We ran ωB97M-V//r²SCAN+rVV10 on the reaction C-H* + SiMe3(NMe2) → C-SiMe3* + HNMe2 (ligand exchange on a hydrogen-ended surface) on diamond(111), with one H on each top C atom (0.88 nm² cell) (remark: not checked against measurements; a structure isn't fully relaxed) and found that its E_a (relative to the adsorbed state) is 4.45 eV, its saddle-point energy relative to the separated reactants is 3.85 eV, its barrier for the back reaction of the adsorbed products is 2.96 eV and its overall kinetic barrier for reaction and desorption (largest cumulative climb between any state and a later one) is 4.45 eV. We ran HISS on interstitial H in non-crystalline In-Ga oxide of metal ratio In:Ga = 1:1 (remark: a learned potential made the glass; not checked against measurements; only 9 of 32 sites gave a value; in r2SCAN it would probably ionise first at some sites; a larger cell would probably lower r2SCAN's barrier at some sites) and found that its σ_sites of the minimum single-hop barrier for H moving from a metal to a hydroxyl, q = -1 is 0.47 eV.